| Formula | Symmetry | Case | Theory | Result |
|---|---|---|---|---|
| Cu2ZnSiSe2S2 | Fmm2, orthorhombic | - | DFT-r2SCAN | powder d_eff 12.3 pm/V; maximum SHG coefficient d for parallel pump and harmonic polarizations 21.3 pm/V; Miller's rule coefficient Δ 0.045 pm/V |
| NaYSiS4 | P2_1, monoclinic | - | DFT-r2SCAN | one-dimensional rms displacement of Na atoms at 298 K 0.208 Å; one-dimensional rms displacement of Y atoms at 298 K 0.106 Å; one-dimensional rms displacement of Si atoms at 298 K 0.103 Å; one-dimensional rms displacement of S atoms at 298 K 0.117 Å |
| KAuS | Cmcm | - | r2SCAN and r2SCAN+rVV10 | static dielectric constant ε_0 8.2 |
| copper trifluoride (CuF3) | R-3c, rhombohedral | at T = 600 K | DFT-r2SCAN | κ_ph ∥ a 5.8 W/m·K; κ_L,b 5.8 W/m·K; c-axis lattice thermal conductivity 9.4 W/m·K |
| half-Heusler ZrNiGe | F-43m | - | DFT-r2SCAN | averaged LO-phonon energy E_LO 34 meV |
| LaAg(CO3)2 | C2/c | electrons | HSE06 with spin–orbit coupling | Seebeck coefficient at 600 K and a carrier concentration of 1e+18 cm⁻³ -561 uV/K; Seebeck coefficient at 600 K and a carrier concentration of 1e+19 cm⁻³ -364 uV/K; Seebeck coefficient at 600 K and a carrier concentration of 1e+20 cm⁻³ -178 uV/K; Seebeck coefficient at 600 K and a carrier concentration of 1e+21 cm⁻³ -52 uV/K |
| ScSb3Te6 | R-3m, rhombohedral | - | r2SCAN+rVV10 | root-mean-square displacement of scandium along the c axis at 298 K 0.117 Å; root-mean-square displacement of scandium perpendicular to the c axis at 298 K 0.106 Å; root-mean-square displacement of antimony along the c axis at 298 K 0.140 Å; root-mean-square displacement of antimony perpendicular to the c axis at 298 K 0.115 Å; root-mean-square displacement of tellurium along the c axis at 298 K 0.113 Å; root-mean-square displacement of tellurium perpendicular to the c axis at 298 K 0.109 Å |
| ordered Rb1.5K0.5S | P-4m2, tetragonal | - | r2SCAN+rVV10 | constant-volume specific heat capacity at 298 K 0.405 kJ/(kg K) |
| Na3BiO4 | P2/c, monoclinic | at T = 300 K | DFT-r2SCAN | κ_lat 2.9 W/m·K; isotopically pure lattice thermal conductivity 2.9 W/m·K; lattice thermal conductivity at a grain size of 100 nm 2.1 W/m·K; lattice thermal diffusivity 1.1 mm²/s; constant-volume heat capacity 2.68 MJ/(m³ K); heat-capacity-weighted relative anharmonic linewidth (% of phonon frequency) 2.8 |
| CaCu2O4 | I41/a | at 300 K | DFT-r2SCAN | lattice thermal conductivity along the a axis within a single 100 nm grain 8.7 W/m·K; lattice thermal conductivity along the b axis within a single 100 nm grain 8.7 W/m·K; lattice thermal conductivity along the c axis within a single 100 nm grain 12 W/m·K |
| Sr3YRhO6 | R-3c, rhombohedral | - | DFT-r2SCAN | static dielectric constant ε_0 13.4 |
| orpiment (As2S3) | P21/c | at 600 K | r2SCAN+rVV10 | median velocity of phonons carrying heat along the worst-conducting direction 1.3 km/s; median relaxation time of heat-carrying phonons along the lowest-κ direction 8.5 ps |